Simulation summary

Crystal; Space group; Case; Theory; Remark; Surface energy [J/m2]
(10-10)-oriented hexagonal Sc2InTe surface; P63/mmc, No. 194; -; r²SCAN+rVV10; -; 0.71
(210)-oriented monoclinic ordered CdGeAs1.5P0.5 surface; C2, No. 5; -; r²SCAN+rVV10; -; 0.77
(012)-oriented orthorhombic CsAuTe surface; Pmma, No. 51; -; r²SCAN+rVV10; -; 0.28
BaAl2Si2; Pnma; (100) surface; r2SCAN; -; 0.87
MgZr3N4; I4/mmm; (100) surface; r2SCAN; -; 1.54
AgAlSnSe4; I-4; (110) surface; r2SCAN; -; 0.56
(10-10)-oriented hexagonal MgNbN2 surface; P63/mmc, No. 194; -; r2SCAN; -; 1.86
(01-15)-oriented rhombohedral Sc8Ti9SnB36 surface; R-3m, No. 166; -; r2SCAN; -; 2.96
(331)-oriented cubic MgNi2Sb surface; Fm-3m, No. 225; without spin polarization; PBEsol; perhaps lowered by a distortion; 0.99
(310)-oriented A15 Nb3Bi surface; -; -; r2SCAN; -; 1.86
(041)-oriented orthorhombic NbTe5 surface; Cmcm, No. 63; -; r²SCAN+D4; -; 0.18
L10 CuAu; P4/mmm; (101) surface; r2SCAN; -; 1.12
CaTi2O5; Pmmn; (010) surface; PBEsol; -; 0.77
CaNb2O6; Pnma; (010) surface; r2SCAN; -; 0.90
(100)-oriented tetragonal Nb5GaSn2 surface; I4/mcm, No. 140; -; r²SCAN+rVV10; -; 2.29
(114)-oriented orthorhombic Ta3Fe3AlSi5 surface; Immm, No. 71; -; r2SCAN; -; 2.42
Sc3Cu2Ag; P4/mmm; (103) surface; r²SCAN+rVV10; -; 1.53
ScNi4Sn; F-43m; (311) surface, no spin; r2SCAN; -; 1.83
(100)-oriented rock-salt TiO surface; -; -; r2SCAN; -; 0.89
(11-21)-oriented trigonal Mo2AlGe3 surface; P3212, No. 153; -; r2SCAN; -; 1.95
(31-1)-oriented monoclinic ordered Hf1.5Ti0.5N surface; C2/m, No. 12; -; r2SCAN; -; 1.86
(103)-oriented orthorhombic V2Cu surface; Immm, No. 71; -; r2SCAN; -; 2.13
NaCuTe; P4/nmm; (111) surface; r2SCAN; -; 0.25
(103)-oriented tetragonal SmMn2Ge2 surface; I4/mmm, No. 139; -; r2SCAN; -; 1.04
(01-12)-oriented rhombohedral Sr3In4O9 surface; R32, No. 155; -; r2SCAN; -; 0.92
layered perovskite Sr2MoO4; I4/mmm; (100) surface; PBEsol; -; 1.16
(11-3)-oriented monoclinic Ta2Ni7 surface; C2/m, No. 12; without spin polarization; r2SCAN; -; 2.48
Sc2RuSi2; C2/m; (20-1) surface; PBEsol; -; 1.37
(151)-oriented orthorhombic BaPdAs2 surface; Cmcm, No. 63; -; r2SCAN; -; 0.66
(11-1)-oriented monoclinic Y5Pt2 surface; C2/c, No. 15; -; r2SCAN; -; 1.13
ThAu2In; Fm-3m; (111) surface; r²SCAN+rVV10; -; 1.30
(11-1)-oriented monoclinic Pd5B surface; P21/c, No. 14; -; RPBE; -; 1.16